Calculated properties

Lu2 Mn3 Ru1 in P6$_{3}$/mmc by DFT (r2SCAN) -> net magnetization 0.00 μ_B/atom
K4PtO2 in R-3m by hybrid DFT (HSE06) -> net magnetization 0.00 μ_B/atom
Re1 Ta2 in P$\bar{3}$m1 by DFT (r2SCAN) -> net magnetization 0.00 μ_B/atom
Pd1 Sn4 in Ccce by DFT-PBE -> net magnetization 0.00 μ_B/atom
2H-PbI$_{2}$ by vdW-DF-cx -> net magnetization 0.00 μ_B/atom
Ac1 O4 Ta1 in C2/c by DFT (r2SCAN) -> net magnetization 0.00 μ_B/atom
Cu1 Ru1 Zr2 in Fm$\bar{3}$m by DFT (r2SCAN) -> net magnetization 0.00 μ_B/atom
Br6 Mg1 Zr2 in P$\bar{3}$m1 by r²SCAN+rVV10 -> net magnetization 0.00 μ_B/atom
Co2Pd6Pt in Cmmm by DFT (r2SCAN) -> net magnetization 0.72 μ_B/atom
Br1 Te2 Tl5 in I4/mcm by r²SCAN+rVV10 -> net magnetization 0.00 μ_B/atom
Ge3 Mn2 O8 in P4$_{3}$32 by r²SCAN+U+rVV10 -> net magnetization 0.00 μ_B/atom
Ag4 Ca4 Cd1 in I4/mmm by DFT (r2SCAN) -> net magnetization 0.00 μ_B/atom
Ho2 O6 Sr3 in R$\bar{3}$c by hybrid DFT (HSE06) (remark: 4f moments left out) -> net magnetization 0.00 μ_B/atom
K1 Rb2 Te4 Tl1 in Pm by r²SCAN+rVV10 -> net magnetization 0.00 μ_B/atom
Ba1 Cu2 Ge1 P3 in P4$_{2}$/mmc by DFT (r2SCAN) -> net magnetization 0.00 μ_B/atom
Pb2MgWO6 in Cm by r²SCAN+rVV10 -> net magnetization 0.00 μ_B/atom
Bi1 In1 O4 Tl2 in P2/c by r²SCAN+rVV10 -> net magnetization 0.00 μ_B/atom
H2SiO2 in P4332 by DFT (r2SCAN) -> net magnetization 0.00 μ_B/atom
H4 Ru1 Sr2 in I4/mmm by r²SCANh -> net magnetization 0.00 μ_B/atom
B1 Ca2 N5 in C2/m by hybrid DFT (HSE06) -> net magnetization 0.00 μ_B/atom
F6 Si1 Sr1 in R$\bar{3}$m by r²SCAN+rVV10 -> net magnetization 0.00 μ_B/atom
O6 Te2 Ti1 in P3 by r²SCAN+rVV10 -> net magnetization 0.00 μ_B/atom
Al1 Hf3 N1 in Pm$\bar{3}$m by DFT-PBE -> net magnetization 0.00 μ_B/atom
Se4 Sn1 Tl2 Zn1 in P4$_{2}$/mcm by r²SCAN+rVV10 -> net magnetization 0.00 μ_B/atom
Gd1 Pt2 Si1 in Pnma by DFT (r2SCAN) -> net magnetization 1.79 μ_B/atom
Ca4 La1 Sb4 in P6$_{3}$22 by DFT-PBE -> net magnetization 0.00 μ_B/atom
La1 Lu1 Os4 P4 in P4/mmm by DFT (r2SCAN) -> net magnetization 0.00 μ_B/atom
O2 Pr1 Rb1 in Cmcm by DFT (r2SCAN) (remark: 4f moments left out) -> net magnetization 0.00 μ_B/atom
Sm3CuSiS7 in P63 by r²SCANh (remark: 4f moments left out) -> net magnetization 0.00 μ_B/atom
Pt2 Rb3 S10 Sc3 in Cm by DFT (r2SCAN) -> net magnetization 0.00 μ_B/atom
Fe4 Mo1 O8 in P6$_{3}$mc by r²SCAN+U -> net magnetization 0.62 μ_B/atom
Cl2 I3 Ta1 in P$\bar{1}$ by r²SCAN+rVV10 -> net magnetization 0.00 μ_B/atom